r²SCAN predicts that ordered Sn0.375Ge0.625 [No. 215] (remark: metallic, and in good metals electrons carry most of the heat; the lattice part leaves out scattering by electrons, so may be too high) has a mean lattice thermal conductivity at 300 K of 26.88 W/(m K) and a mean lattice thermal conductivity at 300 K with a single isotope of each element of 29.14 W/(m K).